Simulation summary

Mg<sub>6</sub>SnBi<sub>2</sub> in Immm; HSE06; calculated band gap 0.0 eV
Hf<sub>3</sub>Mo in Immm; r2SCAN; single-crystal elastic constant C11 221 GPa; single-crystal elastic constant C12 91.4 GPa; single-crystal elastic constant C13 83.4 GPa; single-crystal elastic constant C22 205 GPa; single-crystal elastic constant C23 82.9 GPa; single-crystal elastic constant C33 201 GPa
Ta<sub>5</sub>W<sub>4</sub>Cr in P4/mmm; r2SCAN; plasma energy ħω_p 6.64 eV; √⟨v_F²⟩ 6.09 ×10⁵ m/s; ρ·λ 7.56 ×10⁻¹⁶ Ω m²; minimum plasma frequency 5.60 eV; ω<sub>p</sub>,max 7.11 eV; best-axis ρλ 6.50 ×10⁻¹⁶ Ω m²
Li<sub>8</sub>BaAg<sub>4</sub> in I4/mmm; r2SCAN; hyperbolic bandwidth 0.00 eV; average interband ε₂ between 800 and 2500 nm 42
Au2GeSb in R-3m; r2SCAN; real part of the dielectric function at 633 nm -27; absorptive part ε<sub>2</sub> of the complex permittivity for 633 nm light 23
VCuGaAl in Pmmm; r2SCAN; plasma energy ħω_p 4.15 eV; √⟨v_F²⟩ 5.63 ×10⁵ m/s; ρ·λ 18.0 ×10⁻¹⁶ Ω m²; minimum plasma frequency 4.10 eV; ω<sub>p</sub>,max 4.24 eV; best-axis ρλ 17.0 ×10⁻¹⁶ Ω m²
Co2GeS4 in Fd-3m; r2SCAN; average volume per atom 16 Å^3/atom
AuNpCl<sub>6</sub> in P-1; r²SCAN+rVV10; electron effective mass along a direction 15° from [100] 26 m₀
Zr4GeC2Bi in P-6m2; r2SCAN; Zr–C nearest-neighbor distance 2.31 Å; Zr–Ge nearest-neighbor distance 2.89 Å; Zr–Bi nearest-neighbor distance 3.14 Å
Na3InS3 in C2/c; r²SCAN+rVV10; E<sub>hull</sub> 17 meV per atom; E<sub>coh</sub> 3.36 eV atom⁻¹; D<sub>calc</sub> 2.70 g cm⁻³
Ca<sub>2</sub>Pt<sub>4</sub>Ga<sub>3</sub> in Cmce; r2SCAN; Fermi-level density of states g(E<sub>F</sub>) in the presence of SOC 0.36 per eV per atom
KTl<sub>2</sub>CeBr<sub>6</sub> in P2<sub>1</sub>/c; r²SCAN+U; V<sub>zz</sub>(K) 0.71 ×10²¹ V/m²; potassium electric field gradient (EFG) asymmetry parameter 0.66; K NQCC (absolute value) 1.04 MHz; highest-frequency K NQR line 0.556 MHz; V<sub>zz</sub>(Tl) 5.68 ×10²¹ V/m²; thallium electric field gradient (EFG) asymmetry parameter 0.38
Ba<sub>2</sub>LaTaO<sub>6</sub> in R-3; HSE06; calculated minimum direct energy gap 5.28 eV; calculated E<sub>g</sub> (with SOC) 5.13 eV; calculated minimum direct band gap with spin-orbit coupling 5.27 eV
Rb4Mg3Cl10 in I4/mmm; r²SCAN + spin-orbit coupling; r2SCAN+SOC band gap 5.44 eV
K3Sr2UTe6 in C2/m, No. 12; HSE06; calculated band gap 1.5 eV
Y6Ag2Al in Immm; r2SCAN; avg. Bader charge (Y) 1.07 e; avg. Bader charge (Ag) -1.98 e; avg. Bader charge (Al) -2.48 e
K<sub>2</sub>BiF<sub>8</sub> in C2/m; r2SCAN; E<sub>hull</sub> 76 meV per atom; E<sub>coh</sub> 3.26 eV atom⁻¹; D<sub>calc</sub> 3.63 g cm⁻³; ΔH<sub>f</sub> (incl. SOC) -2.210 eV atom⁻¹
AgBi<sub>6</sub>O<sub>4</sub>(PO<sub>4</sub>)<sub>4</sub> in P-1; r2SCAN; electron occupation of the 4d subshell per silver atom 9.4; occupied Ag 4d band centre relative to the VBM -2.58 eV; electron occupation of the 6s subshell per bismuth atom 1.8; occupied Bi 6s band centre relative to the VBM -8.06 eV; electron occupation of the 6p subshell per bismuth atom 1.3; occupied Bi 6p band centre relative to the VBM -3.84 eV
Fe<sub>3</sub>O<sub>2</sub>(PO<sub>4</sub>)<sub>2</sub> in P2<sub>1</sub>/c; r²SCAN+U; shear modulus 47.9 GPa; E-modulus 126 GPa; lateral contraction ratio ν 0.31; D<sub>calc</sub> 3.76 g cm⁻³; B 106 GPa; universal anisotropy 1.1
Cu<sub>5</sub>AgZn<sub>6</sub> in Cmmm; r2SCAN (remark: metallic, and in good metals electrons carry most of the heat); bulk-to-shear modulus ratio 3.82; longitudinal wave speed c<sub>L</sub> 4.45 km/s; v<sub>t</sub> 1.96 km/s; average elastic wave velocity v<sub>m</sub> 2.21 km/s; Debye temperature θ<sub>D</sub> 280 K; minimum phonon thermal conductivity 0.84 W/(m K)
SrIr in P6<sub>3</sub>/mmc; r2SCAN; unscreened Drude plasma frequency ħω_p 5.36 eV; lowest unscreened intraband plasma energy over electric-field directions 1.60 eV; position of the lowest plasmon resonance 9.36 eV; interband threshold energy E<sub>ib</sub> 1.02 eV; percentage of solar radiation absorbed by an opaque slab 55 %; light transmittance τ<sub>v</sub> of a 10 nm layer 36 %
La<sub>2</sub>Cu<sub>2</sub>AsO<sub>2</sub>Se in P4mm; r2SCAN; La 5d PDOS at E<sub>F</sub> (states/eV/La atom) 0.044; La 4f PDOS at E<sub>F</sub> (states/eV/La atom) 0.019; Cu 3d PDOS at E<sub>F</sub> (states/eV/Cu atom) 0.25; As 4s PDOS at E<sub>F</sub> (states/eV/As atom) 0.015; As 4p PDOS at E<sub>F</sub> (states/eV/As atom) 0.72; O 2p PDOS at E<sub>F</sub> (states/eV/O atom) 0.018
GaGeAsS in P3m1; r²SCAN+rVV10 shifted to the HSE06 gap; ordinary refractive index at 589 nm 3.36; refractive index at 589 nm for light polarized along c 3.20
Sr<sub>2</sub>Zn<sub>3</sub>Ge in Pmm2; r2SCAN; real part of the dielectric function at 633 nm -4.6; absorptive part ε<sub>2</sub> of the complex permittivity for 633 nm light 9.5
IrPt<sub>3</sub>Sn<sub>4</sub> in P2/m; r2SCAN; plasma energy ħω_p 6.56 eV; √⟨v_F²⟩ 9.31 ×10⁵ m/s; ρ·λ 11.1 ×10⁻¹⁶ Ω m²; minimum plasma frequency 5.25 eV; ω<sub>p</sub>,max 7.35 eV; best-axis ρλ 8.83 ×10⁻¹⁶ Ω m²
C<sub>15</sub>H<sub>15</sub>BrN<sub>4</sub> in P2<sub>1</sub>/m; r²SCAN+rVV10; ΔE(VB1–VB2) 0.00 eV
FePd3Cu2 in Cmmm; r2SCAN; V<sub>zz</sub>(Fe) 1.87 ×10²¹ V/m²; iron electric field gradient (EFG) asymmetry parameter 0.03
Cs<sub>2</sub>SeF<sub>6</sub> in P-3m1; r2SCAN; CBM effective mass 1.70 m₀
ordered SrCu<sub>2</sub>Sb<sub>0.5</sub>As<sub>1.5</sub> in P-4m2; r2SCAN (remark: metallic, and in good metals electrons carry most of the heat); bulk-to-shear modulus ratio 2.21; longitudinal wave speed c<sub>L</sub> 4.37 km/s; v<sub>t</sub> 2.32 km/s; average elastic wave velocity v<sub>m</sub> 2.60 km/s; Debye temperature θ<sub>D</sub> 287 K; minimum phonon thermal conductivity 0.69 W/(m K)
Sr5Zn4Ga in P4/mmm; r2SCAN (remark: metallic, and in good metals electrons carry most of the heat); bulk-to-shear modulus ratio 1.50; longitudinal wave speed c<sub>L</sub> 3.55 km/s; v<sub>t</sub> 2.11 km/s; average elastic wave velocity v<sub>m</sub> 2.34 km/s; Debye temperature θ<sub>D</sub> 226 K; minimum phonon thermal conductivity 0.46 W/(m K)
apatite-type Pb<sub>5</sub>(AsO<sub>4</sub>)<sub>3</sub>Cl; r2SCAN; electron occupation of the 6s subshell per lead atom 1.9; occupied Pb 6s band centre relative to the VBM -5.17 eV; electron occupation of the 6p subshell per lead atom 0.9; occupied Pb 6p band centre relative to the VBM -3.13 eV; electron occupation of the 4s subshell per arsenic atom 0.5; occupied As 4s band centre relative to the VBM -8.50 eV
RbPuSnTe<sub>3</sub> in P2<sub>1</sub>/m; HSE06; calculated minimum direct energy gap 1.21 eV